First-principles data

Q: What does r2SCAN+rVV10 give for the etch step *GaCl + HCl(g) → *GaCl-Cl + H (on 1 N) (HCl splitting its H-Cl bond) on GaN(0001), with three Cl for every four top Ga atoms (at a site where one N atom starts bonded to Ga at 1.93, Ga at 1.94, Ga at 1.95, Ga at 1.98 Å, 1.05 nm² cell) (remark: the polar slab has an unscreened field; the saddle covers only a later part of the step)?
A: The gallium-chlorine distance in the transition-state geometry, for the bond that forms is 2.98 angstrom, the r(Cl-H) at the TS, bond broken is 1.51 angstrom and the minimum possible magnitude of the TS imaginary frequency is 921 cm⁻¹.